Compound; Symmetry; Functional; Mean distance between the thallium site and the 12 closest atoms [Å]
Tl₂HfCl₄Br₂; No. 12; HSE; 3.728